DFT results

Task: estimate the ωB97X-D3(BJ) result for gaseous Bi(SH)⁻ (doublet, anion of: (sulfanyl)bismuth).
Answer: interatomic distance d(Bi-S) 2.550 angstrom